Compound & Space group & Case & Method & Calculated smallest direct gap [eV] \\
\hline
BaZnO2 & P3121 & -1% uniaxial strain along [0001] & r2SCANh & 3.754 \\